Calculated properties

formula	system	method	remark	result
interstitial O in amorphous InGaZnO4	at a site where it rests at charge 0 as a peroxide ion, with O bonded to Ga at 1.91 Å, In at 2.63 Å, and O bonded to In at 2.17 Å, In at 2.24 Å, Fermi level at the conduction band minimum, against ½O2	r²SCAN	a learned potential made the glass; not checked against measurements, and a related check on crystals missed; one site in one model	E_form, charge state 0 0.45 eV
Mo(CH₂CHCHCH₂)₂ on Mo(110)	-	rev-vdW-DF2	this method missed its lab check	formation energy w.r.t. Mo(s) + CH₄(g) + H₂(g) 4.94 eV
TiCl adsorbed on C49 TiSi₂(021) with Si termination (a < c < b setting)	-	RPBE//rev-vdW-DF2	the same calculation in rev-vdW-DF2 missed its lab check	formation energy w.r.t. Ti(s) + HCl(g) + H₂(g) -2.41 eV
Me-amd adsorbed on Ni-terminated δ-Ni2Si(100) (axes b < a < c)	Me-amd: N,N'-dimethylacetamidinate	optB88-vdW//rev-vdW-DF2	the same calculation in rev-vdW-DF2 missed its lab check	E_f [CH₄(g)/NH₃(g)/H₂(g) reference] 2.79 eV
Hf(HN(CH3)2)(N(CH3)2)3(NH2) adsorbed on Hf/N-terminated HfN(100)	-	RPBE//rev-vdW-DF2	the same calculation in rev-vdW-DF2 missed its lab check; the program warned about an electronic state	E_f (vs. Hf(s), CH₄(g), NH₃(g), H₂(g)) 6.80 eV
Al(Me-amd)Cl adsorbed on Al/Rh-terminated RhAl(110)	Me-amd: N,N'-dimethylacetamidinate	rev-vdW-DF2	this method missed its lab check	formation energy with Al(s), CH₄(g), NH₃(g), HCl(g) and H₂(g) as reference species 0.28 eV
CH3CH(CH3)C(CH3)CH3 adsorbed on Ru(10-15)	-	RPBE//rev-vdW-DF2	the same calculation in rev-vdW-DF2 missed its lab check	ΔEf [CH₄(g)/H₂(g) reference] 4.97 eV
Ni(CH3NC(CH2)NCH3)(Me-amd) adsorbed on Si-terminated NiSi2(111)	Me-amd: N,N'-dimethylacetamidinate	r2SCAN+rVV10//rev-vdW-DF2	the same calculation in rev-vdW-DF2 missed its lab check	E_f (vs. Ni(s), CH₄(g), NH₃(g), H₂(g)) 7.84 eV